[HSE03] orthorhombic ordered Mo0.5W0.5Au4 (Cmmm, #65): density of states within about 0.2 eV of the Fermi level = 0.403 states/eV per atom
[PET-OMAD-S (machine-learned potential)] tetragonal ordered W2.5Mo0.5Al (P-4m2, #115): lowest optical phonon at the zone centre (negative if imaginary) = 116.4 cm⁻¹
[r²SCAN+rVV10] monoclinic SbPTeSe2 (Cm, #8), on the lattice of SbAsTeSe2 (remark: doubtful: the gap is so narrow that the bands may be crossed or inverted): theoretical smallest direct gap = 0.117 eV
[PBEsol] rhombohedral Cs4ZnAsP (R3m, #160) (remark: doubtful): static permittivity = 9
[LDA] rhombohedral Ca3Sb2S4Te2 (R-3m, #166): volume = 25 Å³ per atom
[MACE-MPA-0 (machine-learned potential)] Y2Au2Te (P-6m2): shear modulus (Hill average) = 19.76 GPa, Young's modulus (Hill average) = 54.13 GPa, elastic constant C11 = 126.5 GPa, elastic constant C12 = 93.31 GPa, elastic constant C13 = 36.19 GPa, elastic constant C33 = 81.59 GPa
[r2SCAN] rhombohedral BaMgAuAg (R3m, #160): density of states within about 0.2 eV of the Fermi level = 0.504 states/eV per atom, mean Fermi velocity = 6.149 10⁵ m/s, Drude plasma energy (mean over directions) = 4.806 eV, Drude plasma energy (in the basal plane) = 5.354 eV, Drude plasma energy (along c) = 3.460 eV, resistivity times mean free path, ρλ (mean over directions) = 15.66 10⁻¹⁶ Ω m²
[PBEsol] MnPt2Ni2 (C2/m) (remark: not the ground state): volume = 13 Å³ per atom
[MS-B86bl] hexagonal SrPt2Hg3 (P6/mmm, #191), +1.12% shear strain between [0001] and [11-20]: density of states within about 0.2 eV of the Fermi level = 0.392 states/eV per atom, energy relative to the unstrained cell = 0.339 meV/atom, shear stress = 0.426 GPa
[PBEsol] trigonal Ni2In3 (P-3m1, #164) (remark: without LO-TO splitting): top optical phonon = 214 cm⁻¹
[LDA] rhombohedral magnesium indate (R3m, #160) (remark: doubtful: it includes the strain energy of another functional's geometry): energy of formation = -2.2 eV per atom
[r2SCAN] rocksalt magnesium telluride: energy relative to the zinc blende structure = 74.59 meV/atom
[GW (G0W0@HSE06)] tetragonal CuGaSnTe4 (I-4, #82): theoretical band gap = 1.1 eV
[LAK] Nb2CSi (Pmm2): density of states within about 0.2 eV of the Fermi level = 0.657 states/eV per atom, mean Fermi velocity = 2.595 10⁵ m/s
[LDA] cubic Ru4Al3Ge (Im-3m, #229): theoretical band gap = 0.0 eV
[GLLB-SC] tetragonal yttrium vanadate (I4_1/amd, #141), -4.5% biaxial strain in the (001) plane, other dimensions held: theoretical band gap = 5.0 eV [expt.: unstrained YVO4 (I41/amd): band gap 3.8 eV]
[PBEsol on HSE06 bands + spin-orbit coupling] 3R-molybdenum(IV) selenide, +1.2% biaxial strain in the (0001) plane (remark: doubtful: the differences between the cells may be largely numerical noise or rounding): hole mobility at 300 K (normal to the strained plane) = 104.2 cm²/(V s)
[r2SCAN] monoclinic Ag2HgGeSe3Te (Cm, #8), at 2 GPa: lattice constant a = 8.538 Å, lattice constant b = 8.261 Å, lattice constant c = 7.271 Å, density = 6.692 g/cm³, mean distance to the nearest neighbour = 2.485 Å, shortest distance from Ag to its first shell of neighbours = 2.564 Å
[BLYP] trigonal CoCu2In2 (P3m1, #156), at 8 GPa (remark: doubtful): net moment = 0.0 μB per atom
[r2SCAN] orthorhombic In5GaP5Sb (Pmm2, #25): lowest optical phonon at the zone centre (negative if imaginary) = 35.88 cm⁻¹, mean lattice thermal conductivity at 300 K = 13.93 W/(m K), mean lattice thermal conductivity at 300 K with a single isotope of each element = 14.05 W/(m K)
[PBEsol] orthorhombic B2NP (Pmc2_1, #26), +2.4% biaxial strain in the (001) plane: volume = 9 Å³ per atom
[GLLB-SC] rhombohedral Sr2PCl (R-3m, #166), on the lattice of Ba2PCl (remark: doubtful): hole mass (harmonic mean over directions) = 1.146 m_e
[PBE0] tetragonal MgCdHg2Se4 (I-42m, #121), -0.8% uniaxial strain along [100]: lowest optical phonon at the zone centre (negative if imaginary) = 26.33 cm⁻¹
[LDA] cubic WRu3 (Pm-3m, #221): density of states within about 0.2 eV of the Fermi level = 0.885 states/eV per atom, mean Fermi velocity = 4.989 10⁵ m/s
[HSE06] hexagonal Na3Sr3AsSb2 (P-62m, #189), at 6 GPa: volume = 27 Å³ per atom
[r2SCAN] orthorhombic V5Pd (Cmmm, #65), at 4.5 GPa: lattice constant a = 4.344 Å, lattice constant b = 12.19 Å, lattice constant c = 2.978 Å, density = 7.603 g/cm³, mean distance to the nearest neighbour = 2.482 Å, shortest distance from Pd to its first shell of neighbours = 2.619 Å
[r2SCAN] tetragonal Sr4Sc4In3Ga (I4mm, #107), +1% uniaxial strain along [110] (remark: without LO-TO splitting): top optical phonon = 231 cm⁻¹
[N12-SX] tetragonal MgZn2SSe2 (I-4m2, #119), +3% biaxial strain in the (100) plane, other dimensions held: theoretical smallest direct gap = 2.822 eV
[BEEF-vdW] tetragonal MgAg2SiSe4 (I-42m, #121): volume = 26 Å³ per atom
[r2SCAN] tetragonal Nb2Ru (I4/mmm, #139): density of states within about 0.2 eV of the Fermi level = 0.858 states/eV per atom, mean Fermi velocity = 4.172 10⁵ m/s, Drude plasma energy (mean over directions) = 5.604 eV, Drude plasma energy (in the basal plane) = 5.875 eV, Drude plasma energy (along c) = 5.019 eV, resistivity times mean free path, ρλ (mean over directions) = 9.220 10⁻¹⁶ Ω m²
[EAM (force field)] monoclinic Mo3Ni2 (C2/m, #12): bulk modulus = 157 GPa
[HSE06] orthorhombic HgZn4Se4Te (Imm2, #44): energy of formation = -0.7 eV per atom